DFT results

crystal  space group  case  method  mean electron mass [m_e]
Cd<sub>4</sub>S<sub>3</sub>Se  Pm, No. 6  applied [100]–[001] shear of +3%  r2SCAN meta-GGA  0.14
SrHfTeO<sub>6</sub>  P312, No. 149  -  HSE06 hybrid DFT  0.52